Calculated properties

When Al2SnIBr5 in P1 is calculated with HSE06+D3, the ΔH_mix relative to Al₂SnI₆ (R3) and Al₂SnBr₆ (R3) is 0.495 meV atom⁻¹.
We ran LDA on Al₂SnI₂Br₄ in P1 (remark: doubtful: it includes the strain energy of another functional's geometry) and found that its ΔH_mix relative to Al₂SnI₆ (R3) and Al₂SnBr₆ (R3) is 1.477 meV atom⁻¹.